Computed values

Ba2OI2 (Ibam)
functional: r2SCAN+rVV10
bulk elastic modulus: 28 GPa

monoclinic SrC₃Br (P2₁/m)
functional: DFT-r2SCAN
bulk elastic modulus: 76 GPa

tetragonal ordered In₀.₅Al₀.₅N (P-4m2)
functional: DFT-r2SCAN
bulk elastic modulus: 173 GPa

Cu5AgBe3Al (P4mm)
functional: DFT-r2SCAN
bulk elastic modulus: 145 GPa

Fe2O3 (Ia-3)
functional: r2SCAN+U
bulk elastic modulus: 202 GPa
observed: Fe2O3 (hematite, R-3c): bulk modulus = 225 GPa (isothermal)

cubic Nb₃N₄ (Pm-3m)
functional: DFT-r2SCAN
bulk elastic modulus: 312 GPa

Au5Sn6 (C2/m)
functional: DFT-r2SCAN
bulk elastic modulus: 58 GPa

hexagonal Zr₇N₆H₂ (P6₃/mmc)
functional: DFT-r2SCAN
bulk elastic modulus: 236 GPa

trigonal KLa₂CuO₄ (P-3m1)
functional: r2SCAN+U
bulk elastic modulus: 81 GPa

AlB2-type BaGa₂
functional: r2SCAN+rVV10
bulk elastic modulus: 43 GPa

rhombohedral K₈Pd₆Se₁₃ (R-3m)
functional: DFT-r2SCAN
bulk elastic modulus: 28 GPa

rhombohedral Zn₇O₆S (R3)
functional: DFT-r2SCAN
bulk elastic modulus: 135 GPa

rhombohedral Sr₆HoSc(BO₃)₆ (R-3)
functional: DFT-r2SCAN
bulk elastic modulus: 80 GPa

triclinic CsGaSi₇Te₁₂ (P1)
functional: DFT-PBEsol
bulk elastic modulus: 6 GPa

orthorhombic Hf₄CN₃ (Cmmm)
functional: DFT-r2SCAN
bulk elastic modulus: 272 GPa

SrPbHf2O6 (Pmn21)
functional: DFT-r2SCAN
bulk elastic modulus: 153 GPa